First-principles data

ordered AlP0.25As0.25Sb0.5 (Amm2) by r2SCAN meta-GGA => density 3.745 g/cm³, mean distance to the nearest neighbour 2.493 Å, lattice constant a 4.151 Å, lattice constant b 8.302 Å, lattice constant c 11.77 Å, mean distance from the Al site to its 4 nearest neighbours 2.547 Å